lithium zirconium oxide (010) surface [Cmmm], 4.7 Å film; HSE12s; ionization potential (IP) 7.09 eV
Mo3S2Se3Te [Cm], sheet, 2 layers; rVV10 (remark: doubtful); ionization potential (IP) 4.35 eV
YbOBr [P4/nmm], sheet, 3 layers; sX-LDA (remark: 4f levels left out); ionization potential (IP) 8.08 eV
AsSeCl [P21/m], sheet, 2 layers; LDA; ionization potential (IP) 5.95 eV
SrIrCoO6 [P312], (11-20) surface, 10.1 Å film; HSE06 (remark: doubtful); ionization potential (IP) 7.00 eV
barium magnesium tetrafluoride (010) surface [Cmc2₁], 7.3 Å film; HSE12; ionization potential (IP) 10.09 eV
Ga₂AlLi₃O₆ (010) surface [Cm], 9.2 Å film; r²SCAN; ionization potential (IP) 6.24 eV
HfVO4 [C2/m], (100) surface, 12.1 Å film; r²SCAN; ionization potential (IP) 5.17 eV
InGeO₃ (101̄0) surface [P3̄1m], 18.5 Å film; GGA-PBEsol; ionization potential (IP) 5.67 eV
In2Ga3P2Sb3 [Cm], (010) surface, 6.4 Å film; r2SCAN+D3(BJ)-ATM; ionization potential (IP) 5.09 eV
InGaAl3Sb5 [Cm], (010) surface, 4.4 Å film; GGA-PBEsol; ionization potential (IP) 5.04 eV
SrNiO3 [P63mc], (10-10) surface, 18.5 Å film; LDA+U; ionization potential (IP) 4.30 eV
indium(II) telluride [R3̄m], two-dimensional structure, 3 layers; rVV10; ionization potential (IP) 5.02 eV
InAg₂ScO₄ (101̄0) surface [P3̄m1], 5.6 Å film; r²SCAN; ionization potential (IP) 5.56 eV
SnSSe, neutral Sn vacancy (next to 4 S and 2 Se) in a sheet, 24-atom cell; HISS; ionization potential (IP) 6.40 eV
TiZr₂HfS₈ [P2], two-dimensional structure, 2 layers; mBEEF; ionization potential (IP) 6.87 eV
InBiS, sheet; HSE06; ionization potential (IP) 5.15 eV
scandium orthoniobate (110) surface [C2/m], 11.1 Å film; r²SCAN; ionization potential (IP) 7.26 eV
FrLiMgTe2 [I-4m2], (100) surface, 6.9 Å film; r2SCAN+D3(BJ)-ATM (remark: doubtful: the cells may differ in a second way, such as a distortion that only some of them made, so their differences needn't come from the stated change); ionization potential (IP) 4.36 eV
Sn₃La₄Sr₂O₂ (101) surface [I4/mmm], 4.8 Å film; r²SCAN; ionization potential (IP) 2.17 eV
ZnCu₂I₄ (101) surface [I4̄2m], 21.3 Å film; sX-LDA; ionization potential (IP) 6.69 eV
BiPbCsCl₆ (112̄0) surface [P312], 14.6 Å film; r2SCAN+rVV10; ionization potential (IP) 6.97 eV
Sn₆SSe₅ (010) surface [C2/m], 12.6 Å film; GGA-PBEsol; ionization potential (IP) 4.49 eV
ZnCu₂Sr₂O₂Se₂ (100) surface [I4/mmm], 8.1 Å film; r²SCAN; ionization potential (IP) 3.88 eV
PtHf₂Se₄Te₂ [Cm], two-dimensional structure, 1 layer; optB88-vdW (remark: doubtful); ionization potential (IP) 4.95 eV
Hg₄CdSe₂Te₃ (112̄0) surface [R3m], 6.8 Å film; r²SCAN; ionization potential (IP) 5.32 eV
Ga₂In₂S₃Se₃ (100) surface [C2], 4.8 Å film; mBEEF; ionization potential (IP) 6.35 eV
Cd₄MgSeTe₄ (010) surface [Cm], 6.8 Å film; r²SCAN; ionization potential (IP) 5.67 eV
IrCuS₂ (001) surface [C2/m], 12.2 Å film; SCAN+rVV10; ionization potential (IP) 5.11 eV
CaRuO3 [R-3c], (11-20) surface, 5.5 Å film; HSE06 (remark: doubtful: the run may have ended in a false, metastable or unconverged electronic or spin state); ionization potential (IP) 5.38 eV
GdRbTe₄ (100) surface [P4/nbm], 13.5 Å film; GGA-PBEsol; ionization potential (IP) 4.49 eV
ScSr₂SbO₆ (010) surface [P2₁/c], 8.5 Å film; GGA-PBEsol; ionization potential (IP) 6.06 eV